Calculations on RhCo$_{3}$ [Cmmm] ((010) biaxial strain, ε = +0.8%) with DFT (PBE) yield a net magnetic moment μ of 1.44 μB/atom.

Calculations on Si7C3 [Imm2] with DFT-LDA yield a DOS near E$_{F}$ (about ±0.2 eV) of 0.181 states/eV per atom.